DFT results

| formula | case | functional | remark | quadrupole coupling C_Q of ¹⁷O [MHz] | field-gradient asymmetry η |
|---|---|---|---|---|---|
| low-density non-crystalline InGaZnO<sub>4</sub> (mass density 4.75 g/cm³) | O atom (bonded to 2 In, 1 Ga and 1 Zn at 1.86 to 2.31 Å), quenched structure 5, no defects | r²SCAN | such values missed their lab check; a learned potential made the glass | -1.95 | 0.61 |